DFT results

Ni₂BC (space group Cc) was studied in PBEsol, where its density of states within about 0.4 eV of the Fermi level equals 0.466 states/eV per atom, its highest zone-centre vibration of the computed cell equals 1089 cm⁻¹ and its energy relative to the Amm2 order equals 23.68 meV/atom. Within PBEsol, GaCrF₆ (space group R3̄) is found to have a net magnetic moment of 0.38 μB/atom. Ir₂Cr (space group C2/m) was studied in r²SCAN+rVV10, where its density of states within about 0.2 eV of the Fermi level equals 0.892 states/eV per atom. Within PBEsol, Cd₃SnSTe₃ (space group P3m1) ((112̄0) plane strained biaxially by +1.6%) is found to have an energy relative to the unstrained cell of 2.163 meV/atom and a mean in-plane stress, positive in tension of 0.749 GPa. Within HSE06, hexagonal InNi₂ is found to have a formation energy of -0.04 eV/atom. Within rev-vdW-DF2, CuAg2PCl6 (space group R3) is found to have a volume of 31.3 Å³/atom. Ni₂CoRuSi₈ (space group R3̄m) (uniaxial [11̄00] strain of -1%) was studied in PBEsol, where its calculated band gap equals 0.00 eV. Rh₅Hf (space group Cmmm) was studied in WC, where its density of states within about 0.2 eV of the Fermi level equals 1.147 states/eV per atom. Within PBEsol, Ga₂Al₂ScN₅ (space group Imm2) (Imm2 ordering, 40% unlike pairs) (remark: doubtful: it relaxed to a cell whose proportions differ from the given one's by over 8%) is found to have a volume of 11.5 Å³/atom. Within CAM-B3LYP, AlIn₃As₂Sb₂ (space group P4̄m2) is found to have a calculated band gap of 2.88 eV. Experiment gives NiLa (Cmcm) a band gap of 0 eV (a metal, no gap). NiLa (space group Cmcm) was studied in HISS (remark: doubtful: it relaxed to a cell whose proportions differ from the given one's by over 8%), where its calculated band gap equals 0.00 eV. Mn₃V (space group Pm3̄m) was studied in LDA (remark: doubtful: it includes the strain energy of another functional's geometry), where its formation energy equals 0.06 eV/atom. SnZnSSe (space group P6₃mc) was studied in rev-vdW-DF2, where its median energy of the optical transitions equals 3.913 eV. Within PBEsol, PdHf₂As₄ (space group P4̄m2) (applied [110]–[001] shear of +0.75%) is found to have a density of states within about 0.2 eV of the Fermi level of 0.333 states/eV per atom, an energy relative to the unstrained cell of 0.205 meV/atom and a shear stress of 0.487 GPa. Zn₂Hg₂Se₃Te (space group C2) (keeping the Cd₂Zn₂Se₃Te lattice) was studied in PBEsol, where its mean distance to the nearest neighbour equals 2.514 Å and its mean distance from the Hg site to its 4 nearest neighbours equals 2.690 Å. NbTi₂ZrN₄ (space group R3m) was studied in PBEsol, where its formation energy equals -1.75 eV/atom.